Formula	Space group	Theory	Remark	Formation energy per atom [eV atom⁻¹]
trigonal AlYN2	P3m1	SCAN	doubtful: it includes the strain energy of another functional's geometry	-1.43
SnHgSTe	Pmm2	DFT-r2SCAN	-	-0.18